Simulation summary

[GGA-PBE] ordered Ta0.5Nb0.5N (P-6m2): a = 2.953 angstrom, c-axis length = 5.777 angstrom, density = 11.49 g/cm^3, ⟨dNN⟩ = 2.233 angstrom, minimum first-shell coordination distance d_min of N = 2.232 angstrom, longest center-to-vertex distance in the N coordination polyhedron = 2.236 angstrom
[GGA-PBE] Ag2In (P63/mmc): a = 4.836 angstrom, c-axis length = 5.857 angstrom, density = 9.253 g/cm^3, ⟨dNN⟩ = 2.838 angstrom, minimum first-shell coordination distance d_min of In = 2.792 angstrom, longest center-to-vertex distance in the In coordination polyhedron = 3.153 angstrom
[GGA-PBE] ZrTi2MoSi8 (C222): a = 8.367 angstrom, b-axis lattice constant = 8.666 angstrom, c-axis length = 4.839 angstrom, density = 4.805 g/cm^3, ⟨dNN⟩ = 2.550 angstrom
[GGA-PBEsol] CaFeF4 (I4/mcm), +2.4% biaxial strain in the (001) plane: a = 5.463 angstrom, c-axis length = 10.37 angstrom, density = 3.688 g/cm^3, ⟨dNN⟩ = 2.052 angstrom, minimum first-shell coordination distance d_min of Fe = 1.992 angstrom, longest center-to-vertex distance in the Fe coordination polyhedron = 1.992 angstrom
[PBE+U] Co2WMoO8 (C2/m): a = 10.30 angstrom, b-axis lattice constant = 9.349 angstrom, c-axis length = 7.249 angstrom, ∠(a, c) of the conventional cell = 107.8 deg
[GGA-PBE] TiVO4 (Cmmm), +1.5% biaxial strain in the (100) plane: a = 6.483 angstrom, b-axis lattice constant = 6.676 angstrom, c-axis length = 2.949 angstrom, density = 4.236 g/cm^3, ⟨dNN⟩ = 1.952 angstrom, minimum first-shell coordination distance d_min of O = 1.952 angstrom
[PBE+D3(BJ)] 1T-HfSe2 (P-3m1): a = 3.720 angstrom, c-axis length = 6.082 angstrom, density = 7.664 g/cm^3, ⟨dNN⟩ = 2.670 angstrom [lab value: a = 3.742, c = 6.16 Å, density = 7.46 g/cm³]
[GGA-PBEsol] HfTa2Nb3C6 (Cm), -3% biaxial strain in the (100) plane: a = 16.68 angstrom, b-axis lattice constant = 3.065 angstrom, c-axis length = 5.311 angstrom, density = 11.49 g/cm^3, ⟨dNN⟩ = 2.195 angstrom, minimum first-shell coordination distance d_min of Ta = 2.185 angstrom
[r²SCAN] ordered In0.5Ga0.5Sb (R-3m): a = 4.159 angstrom, c-axis length = 20.75 angstrom, density = 6.862 g/cm^3, ⟨dNN⟩ = 2.919 angstrom
[GGA-PBEsol] NbMoAl10 (P312): a = 4.925 angstrom, c-axis length = 8.921 angstrom, density = 4.064 g/cm^3, ⟨dNN⟩ = 2.756 angstrom
[GGA-PBE] ordered Sn0.5Ge0.25Si0.25 (R3m): a = 4.310 angstrom, c-axis length = 21.63 angstrom, density = 4.842 g/cm^3, ⟨dNN⟩ = 2.616 angstrom, minimum first-shell coordination distance d_min of Ge = 2.582 angstrom, longest center-to-vertex distance in the Ge coordination polyhedron = 2.685 angstrom
[GGA-PBEsol] Sr2HfSnO6 (P4/mmm), at 6 GPa: a = 5.694 angstrom, c-axis length = 4.050 angstrom, density = 7.187 g/cm^3, ⟨dNN⟩ = 2.180 angstrom
[GGA-PBE] Ni6InAs (P4/mmm), -1% biaxial strain in the (001) plane: a = 3.635 angstrom, c-axis length = 7.390 angstrom, density = 9.216 g/cm^3, ⟨dNN⟩ = 2.526 angstrom, minimum first-shell coordination distance d_min of In = 2.570 angstrom, longest center-to-vertex distance in the In coordination polyhedron = 2.674 angstrom
[GGA-PBEsol] Li4BaN2 (I41/amd), +0.5% biaxial strain in the (110) plane: a = 3.834 angstrom, c-axis length = 28.17 angstrom, density = 3.098 g/cm^3, ⟨dNN⟩ = 2.097 angstrom, minimum first-shell coordination distance d_min of Li = 1.921 angstrom, longest center-to-vertex distance in the Li coordination polyhedron = 2.259 angstrom
[rev-vdW-DF2] Hg3In2S6 (P3m1): a = 4.116 angstrom, c-axis length = 19.02 angstrom, density = 6.091 g/cm^3, ⟨dNN⟩ = 2.544 angstrom, minimum first-shell coordination distance d_min of S = 2.489 angstrom, longest center-to-vertex distance in the S coordination polyhedron = 2.736 angstrom
[GGA-PBE] NiCo3Si8 (Cmmm), -1.6% biaxial strain in the (010) plane: a = 7.463 angstrom, b-axis lattice constant = 10.97 angstrom, c-axis length = 3.735 angstrom, density = 4.999 g/cm^3, ⟨dNN⟩ = 2.306 angstrom, minimum first-shell coordination distance d_min of Co = 2.296 angstrom